amorphous In-Ga-Zn oxide (In:Ga:Zn = 3:2:1), O atom (bonded to 1 In, 1 Ga and 2 Zn; 2.70 Å from the defect) at an O vacancy (charge +2; the missing O was bonded to 1 In, 2 Ga and 1 Zn; nearest metals In at 2.3 Å, Ga at 2.3 Å, Ga at 2.4 Å, Zn at 2.9 Å and Ga at 3.0 Å)
functional: LAK on r2SCAN geometries
remark: such values missed their lab check; a learned potential made the glass
¹⁷O quadrupole coupling constant (C_Q): 2.50 MHz

amorphous gallium zinc oxide with an atomic Ga:Zn ratio of 1:1, O atom (bonded to 2 Ga and 1 Zn; 2.94 Å from the defect) at an O vacancy with one H 2.4 Å away (charge -1; as H on metal; the missing O was bonded to 1 Ga and 2 Zn; the metals nearest to the vacant site are Ga at 1.4 Å, Zn at 1.6 Å, Zn at 1.7 Å, Ga at 3.3 Å and Ga at 3.4 Å)
functional: LAK on r2SCAN geometries
remark: such values missed their lab check; a learned potential made the glass; metals trap two of the electrons; the sign means little, as η is near 1
¹⁷O quadrupole coupling constant (C_Q): -3.59 MHz

a-InGaZnO (In:Ga:Zn = 2:3:1), O atom (bonded to 1 In and 2 Ga at 1.82 to 2.10 Å), non-defective cell, melt-quench realization 7
functional: LAK on r2SCAN geometries
remark: such values missed their lab check; a learned potential made the glass
¹⁷O quadrupole coupling constant (C_Q): 4.82 MHz

am-Ga$_{2}$O$_{3}$, O atom (bonded to 3 Ga; 3.29 Å from the defect) at an O vacancy (charge +2; the missing O was bonded to 3 Ga; nearest metals Ga at 2.0 Å, Ga at 2.2 Å, Ga at 2.6 Å, Ga at 3.1 Å and Ga at 3.4 Å)
functional: LAK on r2SCAN geometries
remark: such values missed their lab check; a learned potential made the glass
¹⁷O quadrupole coupling constant (C_Q): 4.54 MHz

a-InGaZnO (In:Ga:Zn = 5:1:6), O atom (bonded to 1 In and 3 Zn; 3.01 Å from the defect) at an O vacancy holding one H (charge -1; as H on metal; the missing O was bonded to 2 In and 1 Ga; nearest metals Ga at 1.6 Å, In at 1.7 Å, In at 2.4 Å, Zn at 3.3 Å and Zn at 3.7 Å)
functional: HSE06 on r2SCAN geometries
remark: such values missed their lab check; a learned potential made the glass; it may ionize in a larger cell; metals trap two of the electrons, and in HSE06 such forms are almost never as stable as charge +1
¹⁷O quadrupole coupling constant (C_Q): 2.91 MHz

amorphous indium gallium oxide with an atomic In:Ga ratio of 1:5, O atom (bonded to 1 In and 2 Ga at 1.82 to 2.05 Å), non-defective cell, melt-quench realization 6
functional: r2SCAN with semicore states
remark: such values missed their lab check; a learned potential made the glass
¹⁷O quadrupole coupling constant (C_Q): 5.24 MHz

amorphous In-Ga-Zn oxide (In:Ga:Zn = 1:4:1), O atom (bonded to 2 In and 1 Ga; 3.06 Å from the defect) at interstitial H (charge -1; as H on metal; nearest metals Zn at 1.7 Å, In at 1.8 Å, Ga at 2.8 Å, Ga at 2.9 Å and Ga at 3.4 Å)
functional: DFT-r2SCAN
remark: such values missed their lab check; a learned potential made the glass; usually not the lowest form at this charge
¹⁷O quadrupole coupling constant (C_Q): 6.02 MHz
EFG asymmetry parameter η: 0.40

amorphous In-Ga-Zn oxide (In:Ga:Zn = 5:1:3), O atom (bonded to 3 In and 1 Zn; 3.84 Å from the defect) at an O vacancy (charge +2; the missing O was bonded to 2 In and 2 Zn; nearest metals In at 2.1 Å, Zn at 2.2 Å, In at 2.6 Å, Zn at 2.8 Å and In at 3.4 Å)
functional: HSE06 on r2SCAN geometries
remark: such values missed their lab check; a learned potential made the glass
¹⁷O quadrupole coupling constant (C_Q): -2.39 MHz

amorphous InGaZnO4 (cooled at 3 K/ps), O atom (bonded to 1 In, 1 Ga and 2 Zn; to 2 In, 1 Ga and 1 Zn without the defect; 2.62 Å from the defect) at an O vacancy holding two H (charge 0; as two H on metals; the missing O was bonded to 2 In and 2 Zn; nearest metals In at 2.0 Å, Zn at 2.0 Å, Zn at 2.2 Å, In at 2.7 Å and Ga at 3.3 Å)
functional: LAK on r2SCAN geometries
remark: such values missed their lab check; a learned potential made the glass
¹⁷O quadrupole coupling constant (C_Q): 3.49 MHz

amorphous indium zinc oxide with an atomic In:Zn ratio of 5:1, O atom (bonded to 2 In and 1 Zn; to 3 In and 1 Zn without the defect; 3.50 Å from the defect) at an O vacancy holding one H (charge +1; as H on metal; the missing O was bonded to 4 In; nearest metals In at 2.0 Å, In at 2.4 Å, In at 2.5 Å, In at 2.7 Å and Zn at 3.1 Å)
functional: DFT-r2SCAN
remark: such values missed their lab check; a learned potential made the glass; the sign means little, as η is near 1
¹⁷O quadrupole coupling constant (C_Q): 3.62 MHz
EFG asymmetry parameter η: 0.91

amorphous gallium zinc oxide with an atomic Ga:Zn ratio of 2:1, O atom (bonded to 1 Ga and 2 Zn at 1.83 to 2.00 Å), non-defective cell, melt-quench realization 4
functional: r2SCAN with semicore states
remark: such values missed their lab check; a learned potential made the glass
¹⁷O quadrupole coupling constant (C_Q): -3.58 MHz

amorphous indium gallium oxide with an atomic In:Ga ratio of 1:2, O atom (bonded to 2 In and 1 Ga at 1.91 to 2.15 Å) (the higher in coupling of 2 such), non-defective cell, melt-quench realization 3
functional: r2SCAN with semicore states
remark: such values missed their lab check; a learned potential made the glass
¹⁷O quadrupole coupling constant (C_Q): 4.67 MHz